Computed values

## non-crystalline HfO₂ with 6.7 surface OH groups per square nanometer, reaction O-H* + Hf(NO3)4 → O-Hf(NO3)3* + HNO3 at a full inhibitor layer of acetylacetone (enol) (bound by Hacac + OH* → C5H7O2* + H2O; 3.3 per nm²), surface cell area 1.19 nm², p = 10 Pa
transition-state theory on r2SCAN+rVV10 results
remark: not checked against measurements; from a constrained structure, not a true saddle; one patch of a glass that a learned potential made; the inhibitors move aside, over an unknown barrier; the top is only an upper limit; the top may be a constrained point on the way into the layer; with estimated vibrations
log₁₀ of the Arrhenius prefactor for the surface reaction starting from the adsorbed state, in s⁻¹, at 250 °C: 10.3